First-principles data

Q: What does r2SCAN give for Na2In2IrO6 (space group C2/m)?
A: The formation energy is -1.55 eV per atom.

Q: What does r2SCAN give for HfAgZn (space group P4/nmm)?
A: The formation energy is -0.10 eV per atom.

Q: What does r2SCAN+rVV10 give for TlCeTeS (space group R3m)?
A: The formation energy is -1.45 eV per atom.

Q: What does r2SCAN give for Mn$_{12}$Ge$_{4}$N$_{3}$ (space group P4/m)?
A: The formation energy is -0.34 eV per atom.

Task: estimate the r2SCAN+rVV10 result for BaGa$_{2}$GeS$_{6}$ (space group C2/c).
Answer: formation energy -1.03 eV per atom

Task: estimate the r2SCAN result for Tb2Tl (space group Pmmn).
Answer: formation energy -0.40 eV per atom

Task: estimate the r2SCAN result for Pd$_{5}$Pt (space group C2/m).
Answer: formation energy -0.02 eV per atom

Task: estimate the r2SCAN+rVV10 result for ordered KBr$_{0.25}$Cl$_{0.75}$ (space group Cmmm).
Answer: formation energy -2.21 eV per atom

Q: What does r2SCAN give for Ag$_{3}$P$_{11}$ (space group Cm)?
A: The formation energy is -0.06 eV per atom.

Task: estimate the r2SCAN+rVV10 result for InICl$_{2}$ (space group C2/m).
Answer: formation energy -1.18 eV per atom

Task: estimate the r2SCAN+U result for Ca$_{2}$ScMoO$_{6}$ (space group C2/m).
Answer: formation energy -3.10 eV per atom

Q: What does r2SCAN+rVV10 give for BaIn$_{2}$Se$_{4}$ (space group Fddd)?
A: The formation energy is -1.25 eV per atom.